According to r²SCAN, Zn2Cu3Ca4As5 (P6_3/mmc) has a formation energy relative to the convex hull of 0.0 meV atom⁻¹, an E_coh of 3.56 eV per atom and a ρ_calc of 5.04 g cm⁻³.
At the r²SCAN level, SnIrRuZr (I-4m2) (remark: metallic, and in good metals electrons carry most of the heat) shows a B/G of 2.18, a longitudinal elastic wave velocity (vl) of 5.25 km/s, a vt of 2.80 km/s, an average elastic wave velocity vm of 3.13 km/s, a Debye characteristic temperature of 363 K and a minimum lattice contribution to the thermal conductivity of 0.92 W/(m·K).